DFT results

Crystal & Symmetry & Theory & Remark & Relative energy vs. the I$\bar{4}$m2 polymorph [meV atom⁻¹] \\
\hline
orthorhombic NiPtIr$_2$ & Cmcm, orthorhombic & HSE & doubtful: it includes the strain energy of another functional's geometry & 98.68 \\